DFT results

compound & symmetry & case & functional & result \\
\hline
Cs2RbAsF6 & Fm-3m & +2.4% biaxial strain in the (110) plane, other dimensions held & PBEsol & ΔE vs. the undeformed cell 4.670 meV per atom; half-trace of the in-plane stress tensor (compression negative) 1.391 GPa \\
ZnBa$_2$SeO$_6$ & Fm$\bar{3}$m & - & HSEsol & calculated lowest direct band-gap energy E$_{dir}$ 1.101 eV \\